Simulation summary

Formula  System  Method  Remark  VBO, Si relative to a-SiO<sub>2</sub>, E<sub>v</sub>(Si) − E<sub>v</sub>(a-SiO<sub>2</sub>) [eV]  E<sub>CBM</sub>(a-SiO<sub>2</sub>) − E<sub>CBM</sub>(Si) [eV]
stack of SiO2 on Si(111) (model 2)  IF1  r2SCAN meta-GGA  one small model of the interface; the same calculation in HSE06 missed its lab check  3.22  2.38